Q: What does DFT (LDA) give for UHg2 (P6/mmm)?
A: The density of states within about 0.2 eV of the Fermi energy is 1.714 states/eV per atom, the avg. Fermi velocity vF is 1.818 10⁵ m/s, the DOS spin polarization near EF is 59.89 % and the highest spin moment of any atom is 2.447 μB.

Task: estimate the BEEF-vdW result for the Pt2Pd5 (001) surface (C2/m) (t_film = 12.2 Å).
Answer: density of states within about 0.2 eV of the Fermi energy 1.962 states/eV per atom

Q: What does r²SCAN+D3(BJ)-ATM give for Mg2PdSn2 (I4_1/amd)?
A: The density of states within about 0.2 eV of the Fermi energy is 0.194 states/eV per atom.

Q: What does DFT-PBEsol give for the CoCu3In6 (11-20) surface (P3m1) (t_film = 4.5 Å) (remark: doubtful)?
A: The density of states within about 0.2 eV of the Fermi energy is 0.573 states/eV per atom.

Task: estimate the DFT-r2SCAN result for FeIr2Pt (I-4m2).
Answer: density of states within about 0.2 eV of the Fermi energy 0.671 states/eV per atom, avg. Fermi velocity vF 3.469 10⁵ m/s, DOS spin polarization near EF -12.78 % and highest spin moment of any atom 3.222 μB

Task: estimate the DFT-r2SCAN result for the Ti7Rh (010) surface (Immm) (t_film = 11.2 Å).
Answer: density of states within about 0.2 eV of the Fermi energy 1.395 states/eV per atom

Task: estimate the DFT-PBEsol result for ZrTiMo2C4 (C2/m).
Answer: density of states within about 0.2 eV of the Fermi energy 0.334 states/eV per atom, shear modulus (VRH average) 196.8 GPa, VRH Young's modulus 483.9 GPa, polycrystalline Poisson's ratio ν (Hill average) 0.230, longitudinal wave velocity of the polycrystalline aggregate 8.710 km s⁻¹ and vt (polycrystal) 5.161 km s⁻¹

Task: estimate the DFT-r2SCAN result for the Mg2Sc3Cu (110) surface (P4/mmm) (t_film = 4.6 Å).
Answer: density of states within about 0.2 eV of the Fermi energy 0.938 states/eV per atom

Task: estimate the DFT-PBEsol result for the (11-20) surface of Au4In3Sb3 (P3m1) (9.1 Å film).
Answer: density of states within about 0.2 eV of the Fermi energy 0.402 states/eV per atom

Task: estimate the DFT-r2SCAN result for the (001) surface of Mg5TiIr6 (Immm) (19.5 Å film).
Answer: density of states within about 0.2 eV of the Fermi energy 0.419 states/eV per atom

Q: What does DFT-PBEsol give for the (010) surface of Cu2SnTe3 (Imm2) (12.9 Å film)?
A: The density of states within about 0.2 eV of the Fermi energy is 0.090 states/eV per atom.

Task: estimate the DFT-r2SCAN result for Sc3Ru2NiSn3 (P-62m).
Answer: density of states within about 0.2 eV of the Fermi energy 0.621 states/eV per atom

Q: What does DFT-HSE06 give for the (100) surface of Sr3Al2SnGe (Imm2) (6.5 Å film)?
A: The density of states within about 0.2 eV of the Fermi energy is 0.476 states/eV per atom.

Task: estimate the DFT-r2SCAN result for TaIr5 (Cmmm).
Answer: density of states within about 0.2 eV of the Fermi energy 0.554 states/eV per atom

Q: What does DFT-HSE06 give for the (11-20) surface of TaWMo2P4 (P3m1) (4.8 Å film)?
A: The density of states within about 0.2 eV of the Fermi energy is 0.275 states/eV per atom.

Task: estimate the N12 result for the Y3Sb2Se (11-20) surface (P-3m1) (t_film = 8.5 Å).
Answer: density of states within about 0.2 eV of the Fermi energy 0.456 states/eV per atom

Task: estimate the DFT-PBEsol result for the (11-20) surface of Mg4IrPtSi2 (P-6m2) (8.4 Å film).
Answer: density of states within about 0.2 eV of the Fermi energy 0.306 states/eV per atom

Q: What does DFT-PBEsol give for a (101)-oriented film of Nb5Ga3 (approximately 11 Å thick, with Hf on the outermost Nb sites)?
A: The density of states within about 0.2 eV of the Fermi energy is 0.891 states/eV per atom.

Task: estimate the DFT-r2SCAN result for the (001) surface of LaZr8 (I4/mmm) (6.8 Å film).
Answer: density of states within about 0.2 eV of the Fermi energy 1.716 states/eV per atom

Task: estimate the DFT-PBEsol result for the NiCu3Al (11-20) surface (R3m) (t_film = 6.5 Å).
Answer: density of states within about 0.2 eV of the Fermi energy 0.579 states/eV per atom, DOS spin polarization near EF -16.32 % and highest spin moment of any atom 0.335 μB

Task: estimate the DFT-r2SCAN result for the CaLaO4 (010) surface (Cm) (t_film = 4.0 Å).
Answer: density of states within about 0.2 eV of the Fermi energy 1.050 states/eV per atom

Task: estimate the MS0 result for the SrHfPt (100) surface (P4/nmm) (t_film = 11.7 Å).
Answer: density of states within about 0.2 eV of the Fermi energy 1.160 states/eV per atom

Q: What does WC give for the MoCo2 (001) surface (Cmcm) (t_film = 10.2 Å)?
A: The density of states within about 0.2 eV of the Fermi energy is 1.209 states/eV per atom, the DOS spin polarization near EF is -20.95 % and the highest spin moment of any atom is 0.956 μB.

Q: What does DFT-PBEsol give for the ScAu3 (100) surface (Pmmn) (t_film = 4.8 Å)?
A: The density of states within about 0.2 eV of the Fermi energy is 0.521 states/eV per atom.

Task: estimate the DFT (LDA) result for the TlInSe (100) surface (C2/m) (t_film = 21.6 Å).
Answer: density of states within about 0.2 eV of the Fermi energy 0.131 states/eV per atom

Task: estimate the DFT-PBEsol result for the Au6In3Sb2 (010) surface (P2_1/c) (t_film = 11.3 Å) (remark: doubtful).
Answer: density of states within about 0.2 eV of the Fermi energy 0.309 states/eV per atom

Q: What does rVV10 give for a nanosheet of Nb3WSe8 (Cm) (2L)?
A: The density of states within about 0.2 eV of the Fermi energy is 0.674 states/eV per atom.

Task: estimate the BEEF-vdW result for the LaCuGa (10-10) surface (P-62m) (t_film = 12.2 Å).
Answer: density of states within about 0.2 eV of the Fermi energy 0.778 states/eV per atom

Task: estimate the DFT-HSE06 result for Ti3Se4 (C2/m).
Answer: density of states within about 0.2 eV of the Fermi energy 0.464 states/eV per atom

Q: What does OFR2 give for Nb4CrN5 (I4/m)?
A: The density of states within about 0.2 eV of the Fermi energy is 0.410 states/eV per atom, the DOS spin polarization near EF is 24.30 % and the highest spin moment of any atom is 2.682 μB.

Task: estimate the DFT-HSE06 result for a (11-20)-oriented film of Ru2Co2NiAl5 (thickness ≈ 8 Å, indices referred to the ordered cell, Ga substituted for the outermost Al).
Answer: density of states within about 0.2 eV of the Fermi energy 0.371 states/eV per atom

Task: estimate the DFT (LDA) result for MgZr2Mo (P4/mmm).
Answer: density of states within about 0.2 eV of the Fermi energy 0.942 states/eV per atom and avg. Fermi velocity vF 3.259 10⁵ m/s